crystal; space group; theory; result
CoPS; Pmn21; r2SCAN shifted to the HSE06 gap; "na(589 nm) 4.54; refractive index along the b axis at 589 nm 4.90; refractive index along the c axis at 589 nm 4.28"
Ca11AlP9; Iba2; r2SCAN meta-GGA; "P–P nearest-neighbor distance 2.25 Å; dNN(Al–P) 2.44 Å; dNN(Ca–P) 2.73 Å"
Ni2GeSi; Pmn21; r2SCAN meta-GGA; "11 component of the elastic stiffness tensor in Voigt notation 208 GPa; 12 component of the elastic stiffness tensor in Voigt notation 164 GPa; 13 component of the elastic stiffness tensor in Voigt notation 133 GPa; 22 component of the elastic stiffness tensor in Voigt notation 252 GPa; 23 component of the elastic stiffness tensor in Voigt notation 105 GPa; 33 component of the elastic stiffness tensor in Voigt notation 224 GPa"
BaSr2ZnO4; Cmcm; r2SCAN shifted to the HSE06 gap; "refractive index in the long-wavelength limit 1.89; high-frequency dielectric constant ε∞ 3.56; real part of the complex refractive index at 589 nm 1.92; birefringence Δn at long wavelengths 0.037; double refraction for 589 nm light 0.041; Vd 33"
Sc3Ru2Si4; C2/m; r2SCAN meta-GGA; "average Bader charge of Sc 1.58 e; average Bader charge of Ru -1.45 e; average Bader charge of Si -0.46 e"
Ba2Zn2Sb3; C2/m; r2SCAN+rVV10; "11 component of the elastic stiffness tensor in Voigt notation 77.6 GPa; 12 component of the elastic stiffness tensor in Voigt notation 21.3 GPa; 13 component of the elastic stiffness tensor in Voigt notation 23.2 GPa; 22 component of the elastic stiffness tensor in Voigt notation 77.6 GPa; 23 component of the elastic stiffness tensor in Voigt notation 31.4 GPa; 33 component of the elastic stiffness tensor in Voigt notation 69.1 GPa"
Ca8RhAu2; C2/m; r2SCAN meta-GGA; "CIE 1976 lightness 81; a* value -3; b* (CIELAB color) 5; CIELAB chroma 6"
Ti6ZnBi; Pm-3; r2SCAN meta-GGA; largest on-site spin moment (sphere-integrated) 0.52 Bohr magnetons